Computed values

Formula & System & Functional & Remark & Result \\
\hline
SiO₂ (amorphous, F coverage 4.1 nm⁻²) & etch step (*O)2SiF2 + NF3(g) → (*O)SiF3 + *ONF2 (NF3 breaking the Si-O back bond), Si site with initial bond lengths Si-F 1.56, 1.58 Å and Si-O 1.60, 1.61 Å, breaking the 1.61 Å bond, 1.45 nm² cell & transition-state theory on r2SCAN+rVV10 & this method missed its lab check on barriers; a lower path may exist; one patch of a glass that a learned potential made; one site of one small amorphous model; the surface is metastable, as it has a lower form & log10(r/s⁻¹) for barrier crossing per vacant site from the gas at 1 Torr and 25 °C -26.6; log10(r/s⁻¹) for barrier crossing per vacant site from the gas at 1 Torr and 250 °C -14.1; log10(r/s⁻¹) for barrier crossing per vacant site from the gas at 1 Torr and 600 °C -7.2; base-10 logarithm of the first-order rate constant in s⁻¹ for reaction of the adsorbed reactant at 25 °C -21.0; base-10 logarithm of the first-order rate constant in s⁻¹ for reaction of the adsorbed reactant at 250 °C -6.6; base-10 logarithm of the first-order rate constant in s⁻¹ for reaction of the adsorbed reactant at 600 °C 1.1 \\
(0001) surface of β-Si₃N₄ covered with NH₂ (6.0 nm⁻²) and NH (6.0 nm⁻²) & reaction B-N-H* + SiH2Cl2 → B-N-SiH2Cl* + HCl (next cycle's ligand exchange; following N-H* + BCl3 → N-BCl2* + HCl and then N-BCl2* + NH3 → N-BCl(NH2)* + HCl and then N-BCl(NH2)* + NH3 → N-B(NH2)2* + HCl; the grafted B is bonded to one NH of the surface), computational cell spanning 1.50 nm^2 & transition-state theory on RPBE//r2SCAN+rVV10 & r2SCAN+rVV10 missed its lab check on barriers; the products lie above the transition state; this method's largest rise lies between other states & log10(r/s⁻¹) per free site from the gas at 1 Torr and 100 °C -7.0; log10(r/s⁻¹) per free site from the gas at 1 Torr and 200 °C -5.3; log10(r/s⁻¹) per free site from the gas at 1 Torr and 300 °C -4.2; log10(r/s⁻¹) per free site from the gas at 1 Torr and 400 °C -3.5 \\
H/Ge(110) at a coverage of one H on every top-layer Ge atom & etch step (*Ge)(*GeH)2Ge(CH3) + HCl(g) → (*Ge)(*GeH)GeCl(CH3) + *GeH2 (HCl breaking the Ge-Ge chain bond), lateral cell size: 1.36 nm² & transition-state theory on RPBE//r2SCAN+rVV10 & r2SCAN+rVV10 missed its lab check on barriers; a lower path may exist & log10(r/s⁻¹) for barrier crossing per vacant site from the gas at 1 Torr and 25 °C -30.6; log10(r/s⁻¹) for barrier crossing per vacant site from the gas at 1 Torr and 250 °C -15.9; log10(r/s⁻¹) for barrier crossing per vacant site from the gas at 1 Torr and 600 °C -8.0 \\
bare Si(111), with adatoms and rest atoms (2×2) & etch step NF3(g) → F (on 1 Si) + NF2 (on 1 Si) (NF3 breaking its N-F bond), 1.54 nm² cell & transition-state theory on rev-vdW-DF2//r2SCAN+rVV10 & not checked against measurements & log10(rate/s⁻¹) per free site, from the gas at 1 Torr and 25 °C 1.3; log10(rate/s⁻¹) per free site, from the gas at 1 Torr and 250 °C 1.9; log10(rate/s⁻¹) per free site, from the gas at 1 Torr and 600 °C 2.4; log10 of the first-order rate constant in s⁻¹ for reaction of the adsorbed reactant at 25 °C 8.7; log10 of the first-order rate constant in s⁻¹ for reaction of the adsorbed reactant at 250 °C 10.1 \\